{"compound": "MoTi2Zr", "space_group": "P4/mmm", "method": "EAM (force field)", "remark": "doubtful: it relaxed to a cell whose proportions differ from the given one's by over 8%", "shear modulus (VRH average) [GPa]": 52.45, "polycrystalline Young's modulus (Hill) [GPa]": 140.5, "elastic stiffness coefficient c11 [GPa]": 173.0, "elastic stiffness coefficient c12 [GPa]": 133.6, "elastic stiffness coefficient c13 [GPa]": 128.0, "elastic stiffness coefficient c33 [GPa]": 190.4}
{"compound": "Al3Ga4As7", "space_group": "R3m", "method": "PET-OMAD-S (machine-learned potential)", "shear modulus (VRH average) [GPa]": 36.95, "polycrystalline Young's modulus (Hill) [GPa]": 93.25, "polycrystalline Poisson's ratio ν (Hill average)": 0.262, "hardness (Vickers, empirical estimate) [GPa]": 5.580, "v_L (polycrystal) [km s⁻¹]": 4.989, "aggregate shear-wave velocity V_S [km s⁻¹]": 2.834}
{"compound": "Nb2Co3Cu", "space_group": "R-3m", "method": "SevenNet-l3i5 (machine-learned potential)", "shear modulus (VRH average) [GPa]": 59.06, "polycrystalline Young's modulus (Hill) [GPa]": 161.2, "elastic stiffness coefficient c11 [GPa]": 306.1, "elastic stiffness coefficient c12 [GPa]": 155.4, "elastic stiffness coefficient c13 [GPa]": 147.7, "elastic stiffness coefficient c33 [GPa]": 280.8}
{"compound": "ZnSnTe2", "space_group": "P3m1", "method": "rVV10", "shear modulus (VRH average) [GPa]": 11.02, "polycrystalline Young's modulus (Hill) [GPa]": 28.80, "elastic stiffness coefficient c11 [GPa]": 54.92, "elastic stiffness coefficient c12 [GPa]": 23.59, "elastic stiffness coefficient c13 [GPa]": 12.75, "elastic stiffness coefficient c33 [GPa]": 29.96}
{"compound": "La2Al", "space_group": "C2/c", "method": "SevenNet-l3i5 (machine-learned potential)", "remark": "doubtful: it relaxed to a cell whose proportions differ from the given one's by over 8%", "shear modulus (VRH average) [GPa]": 10.06, "polycrystalline Young's modulus (Hill) [GPa]": 27.97, "polycrystalline Poisson's ratio ν (Hill average)": 0.391, "v_L (polycrystal) [km s⁻¹]": 3.127, "aggregate shear-wave velocity V_S [km s⁻¹]": 1.323, "Θ_D (elastic) [K]": 144.3}
{"compound": "Cd3HgSe2Te2", "space_group": "Cmm2", "method": "PBEsol", "shear modulus (VRH average) [GPa]": 14.02, "polycrystalline Young's modulus (Hill) [GPa]": 38.16, "polycrystalline Poisson's ratio ν (Hill average)": 0.361, "v_L (polycrystal) [km s⁻¹]": 3.200, "aggregate shear-wave velocity V_S [km s⁻¹]": 1.490, "Θ_D (elastic) [K]": 158.6}
{"compound": "Rb5H4Cl", "space_group": "Immm", "method": "PBEsol", "shear modulus (VRH average) [GPa]": 8.66, "polycrystalline Young's modulus (Hill) [GPa]": 21.27, "polycrystalline Poisson's ratio ν (Hill average)": 0.228, "v_L (polycrystal) [km s⁻¹]": 3.003, "aggregate shear-wave velocity V_S [km s⁻¹]": 1.783}
{"compound": "SnNiAu2", "space_group": "P4/mmm", "method": "MACE-MPA-0 (machine-learned potential)", "shear modulus (VRH average) [GPa]": 15.84, "polycrystalline Young's modulus (Hill) [GPa]": 45.38, "elastic stiffness coefficient c11 [GPa]": 139.9, "elastic stiffness coefficient c12 [GPa]": 111.0, "elastic stiffness coefficient c13 [GPa]": 95.49, "elastic stiffness coefficient c33 [GPa]": 127.5}
{"compound": "Cd3Hg2S4Te", "space_group": "Imm2", "method": "PBEsol", "shear modulus (VRH average) [GPa]": 14.91, "polycrystalline Young's modulus (Hill) [GPa]": 41.10, "polycrystalline Poisson's ratio ν (Hill average)": 0.378, "v_L (polycrystal) [km s⁻¹]": 3.500, "aggregate shear-wave velocity V_S [km s⁻¹]": 1.552, "Θ_D (elastic) [K]": 174.5}
{"compound": "Ga7P2As3Sb2", "space_group": "R3m", "method": "PBEsol", "shear modulus (VRH average) [GPa]": 38.01, "polycrystalline Young's modulus (Hill) [GPa]": 95.53, "elastic stiffness coefficient c11 [GPa]": 119.8, "elastic stiffness coefficient c12 [GPa]": 42.20, "elastic stiffness coefficient c13 [GPa]": 32.41, "elastic stiffness coefficient c33 [GPa]": 135.2}
{"compound": "Ni4AgW", "space_group": "F-43m", "method": "EAM (force field)", "shear modulus (VRH average) [GPa]": 69.37, "polycrystalline Young's modulus (Hill) [GPa]": 183.2, "elastic stiffness coefficient c11 [GPa]": 244.9, "elastic stiffness coefficient c12 [GPa]": 132.7, "elastic stiffness coefficient c44 [GPa]": 79.95, "polycrystalline Poisson's ratio ν (Hill average)": 0.321}
{"compound": "scandium(III) telluride (Sc2Te3)", "space_group": "P2_1/m", "method": "PET-OMat-S (machine-learned potential)", "shear modulus (VRH average) [GPa]": 19.84, "polycrystalline Young's modulus (Hill) [GPa]": 48.80, "polycrystalline Poisson's ratio ν (Hill average)": 0.230, "v_L (polycrystal) [km s⁻¹]": 3.327, "aggregate shear-wave velocity V_S [km s⁻¹]": 1.970, "Θ_D (elastic) [K]": 207.4}
{"compound": "Mg3CaH4N4", "space_group": "P2", "method": "PBEsol", "shear modulus (VRH average) [GPa]": 27.72, "polycrystalline Young's modulus (Hill) [GPa]": 73.51, "largest normal-mode wavenumber at the simulation cell's Brillouin-zone center [cm-1]": 3153, "polycrystalline Poisson's ratio ν (Hill average)": 0.326, "v_L (polycrystal) [km s⁻¹]": 6.831, "aggregate shear-wave velocity V_S [km s⁻¹]": 3.470}
{"compound": "HgRb2F5", "space_group": "P4/mmm", "method": "PET-MAD-S 1.6 (machine-learned potential)", "shear modulus (VRH average) [GPa]": 6.03, "polycrystalline Young's modulus (Hill) [GPa]": 16.45, "elastic stiffness coefficient c11 [GPa]": 31.83, "elastic stiffness coefficient c12 [GPa]": 5.37, "elastic stiffness coefficient c13 [GPa]": 13.21, "elastic stiffness coefficient c33 [GPa]": 71.49}
{"compound": "MgHgCd2S4", "space_group": "R3m", "method": "PET-OMat-S (machine-learned potential)", "shear modulus (VRH average) [GPa]": 17.72, "polycrystalline Young's modulus (Hill) [GPa]": 47.81, "elastic stiffness coefficient c11 [GPa]": 82.41, "elastic stiffness coefficient c12 [GPa]": 41.22, "elastic stiffness coefficient c13 [GPa]": 35.49, "elastic stiffness coefficient c33 [GPa]": 86.01}
{"compound": "HgSrCs2Cl6", "space_group": "Fm-3m", "method": "PET-MAD-S 1.6+D3(BJ) (machine-learned potential)", "shear modulus (VRH average) [GPa]": 9.82, "polycrystalline Young's modulus (Hill) [GPa]": 26.34, "elastic stiffness coefficient c11 [GPa]": 42.53, "elastic stiffness coefficient c12 [GPa]": 20.09, "elastic stiffness coefficient c44 [GPa]": 8.99, "polycrystalline Poisson's ratio ν (Hill average)": 0.341}
{"compound": "Al6CuTi", "space_group": "P4/mmm", "method": "PET-OMAD-S (machine-learned potential)", "shear modulus (VRH average) [GPa]": 28.69, "polycrystalline Young's modulus (Hill) [GPa]": 77.91, "elastic stiffness coefficient c11 [GPa]": 166.9, "elastic stiffness coefficient c12 [GPa]": 72.84, "elastic stiffness coefficient c13 [GPa]": 51.15, "elastic stiffness coefficient c33 [GPa]": 143.7}
{"compound": "PbSiGe2", "space_group": "C2/m", "method": "PET-OMAD-S (machine-learned potential)", "shear modulus (VRH average) [GPa]": 24.25, "polycrystalline Young's modulus (Hill) [GPa]": 63.09, "polycrystalline Poisson's ratio ν (Hill average)": 0.301, "v_L (polycrystal) [km s⁻¹]": 3.740, "aggregate shear-wave velocity V_S [km s⁻¹]": 1.996, "Θ_D (elastic) [K]": 224.2}
{"compound": "Bi4PbSnCd2", "space_group": "I-4", "method": "PET-OMAD-S (machine-learned potential)", "shear modulus (VRH average) [GPa]": 9.23, "polycrystalline Young's modulus (Hill) [GPa]": 25.37, "largest normal-mode wavenumber at the simulation cell's Brillouin-zone center [cm-1]": 141.2, "mixing energy relative to CdSnBi2 and CdPbBi2 in the I-42d structure [meV/atom]": -0.190, "polycrystalline Poisson's ratio ν (Hill average)": 0.375, "v_L (polycrystal) [km s⁻¹]": 2.473}
{"compound": "AlZnCuBa", "space_group": "R3m", "method": "PET-MAD-S 1.6 (machine-learned potential)", "shear modulus (VRH average) [GPa]": 23.95, "polycrystalline Young's modulus (Hill) [GPa]": 61.65, "elastic stiffness coefficient c11 [GPa]": 107.1, "elastic stiffness coefficient c12 [GPa]": 35.09, "elastic stiffness coefficient c13 [GPa]": 21.68, "elastic stiffness coefficient c33 [GPa]": 73.72}
{"compound": "Al4YCd", "space_group": "Immm", "method": "SevenNet-l3i5 (machine-learned potential)", "shear modulus (VRH average) [GPa]": 25.18, "polycrystalline Young's modulus (Hill) [GPa]": 66.28, "polycrystalline Poisson's ratio ν (Hill average)": 0.316, "v_L (polycrystal) [km s⁻¹]": 4.677, "aggregate shear-wave velocity V_S [km s⁻¹]": 2.426, "Θ_D (elastic) [K]": 297.8}
{"compound": "CuSn2", "space_group": "Fm-3m", "method": "r2SCAN", "shear modulus (VRH average) [GPa]": 12.85, "polycrystalline Young's modulus (Hill) [GPa]": 36.40, "elastic stiffness coefficient c11 [GPa]": 113.3, "elastic stiffness coefficient c12 [GPa]": 51.75, "elastic stiffness coefficient c44 [GPa]": 6.50, "polycrystalline Poisson's ratio ν (Hill average)": 0.416}
{"compound": "Au2Ni3Y", "space_group": "P6/mmm", "method": "SevenNet-l3i5 (machine-learned potential)", "shear modulus (VRH average) [GPa]": 48.81, "polycrystalline Young's modulus (Hill) [GPa]": 130.1, "elastic stiffness coefficient c11 [GPa]": 206.4, "elastic stiffness coefficient c12 [GPa]": 100.8, "elastic stiffness coefficient c13 [GPa]": 86.90, "elastic stiffness coefficient c33 [GPa]": 206.9}
{"compound": "ZnY2Sb4", "space_group": "P-4m2", "method": "PET-OMAD-S (machine-learned potential)", "shear modulus (VRH average) [GPa]": 35.07, "polycrystalline Young's modulus (Hill) [GPa]": 88.67, "elastic stiffness coefficient c11 [GPa]": 119.6, "elastic stiffness coefficient c12 [GPa]": 50.75, "elastic stiffness coefficient c13 [GPa]": 46.15, "elastic stiffness coefficient c33 [GPa]": 66.78}
{"compound": "Ga2CuBa", "space_group": "R-3m", "method": "PET-OMat-S (machine-learned potential)", "shear modulus (VRH average) [GPa]": 22.79, "polycrystalline Young's modulus (Hill) [GPa]": 58.04, "elastic stiffness coefficient c11 [GPa]": 85.69, "elastic stiffness coefficient c12 [GPa]": 31.40, "elastic stiffness coefficient c13 [GPa]": 22.57, "elastic stiffness coefficient c33 [GPa]": 65.06}
{"compound": "Rh3P3I5Cl", "space_group": "P31m", "method": "MACE-MPA-0+D3(BJ) (machine-learned potential)", "shear modulus (VRH average) [GPa]": 17.08, "polycrystalline Young's modulus (Hill) [GPa]": 44.83, "largest normal-mode wavenumber at the simulation cell's Brillouin-zone center [cm-1]": 335.1, "mixing energy relative to RhPCl2 and RhPI2 in the P3m1 structure [meV/atom]": 18.55, "polycrystalline Poisson's ratio ν (Hill average)": 0.313}
{"compound": "BiCuRb2", "space_group": "Cmcm", "method": "MACE-MPA-0 (machine-learned potential)", "shear modulus (VRH average) [GPa]": 5.87, "polycrystalline Young's modulus (Hill) [GPa]": 15.47, "polycrystalline Poisson's ratio ν (Hill average)": 0.318, "v_L (polycrystal) [km s⁻¹]": 2.157, "aggregate shear-wave velocity V_S [km s⁻¹]": 1.115, "Θ_D (elastic) [K]": 109.6}
{"compound": "Ga2ZnRh2Mg", "space_group": "P-3m1", "method": "PET-MAD-S 1.6 (machine-learned potential)", "shear modulus (VRH average) [GPa]": 46.50, "polycrystalline Young's modulus (Hill) [GPa]": 124.0, "elastic stiffness coefficient c11 [GPa]": 232.2, "elastic stiffness coefficient c12 [GPa]": 97.24, "elastic stiffness coefficient c13 [GPa]": 68.86, "elastic stiffness coefficient c33 [GPa]": 193.8}
{"compound": "Al3IrRu4Ti2", "space_group": "P4mm", "method": "PET-OMat-S (machine-learned potential)", "shear modulus (VRH average) [GPa]": 105.8, "polycrystalline Young's modulus (Hill) [GPa]": 270.7, "elastic stiffness coefficient c11 [GPa]": 353.6, "elastic stiffness coefficient c12 [GPa]": 132.5, "elastic stiffness coefficient c13 [GPa]": 125.2, "elastic stiffness coefficient c33 [GPa]": 368.9}
{"compound": "AgTa8", "space_group": "I4/mmm", "method": "PET-OMat-S (machine-learned potential)", "shear modulus (VRH average) [GPa]": 51.78, "polycrystalline Young's modulus (Hill) [GPa]": 141.3, "elastic stiffness coefficient c11 [GPa]": 224.1, "elastic stiffness coefficient c12 [GPa]": 146.2, "elastic stiffness coefficient c13 [GPa]": 149.5, "elastic stiffness coefficient c33 [GPa]": 230.1}
{"compound": "Ag2BeI4", "space_group": "I-42m", "method": "PET-OMAD-S (machine-learned potential)", "shear modulus (VRH average) [GPa]": 6.16, "polycrystalline Young's modulus (Hill) [GPa]": 16.36, "elastic stiffness coefficient c11 [GPa]": 20.40, "elastic stiffness coefficient c12 [GPa]": 9.96, "elastic stiffness coefficient c13 [GPa]": 15.42, "elastic stiffness coefficient c33 [GPa]": 25.24}
{"compound": "Sc2Hg2Au2TeS5", "space_group": "P1", "method": "PET-OMAD-S (machine-learned potential)", "shear modulus (VRH average) [GPa]": 11.90, "polycrystalline Young's modulus (Hill) [GPa]": 31.32, "polycrystalline Poisson's ratio ν (Hill average)": 0.317, "v_L (polycrystal) [km s⁻¹]": 2.581, "aggregate shear-wave velocity V_S [km s⁻¹]": 1.337, "Θ_D (elastic) [K]": 153.7}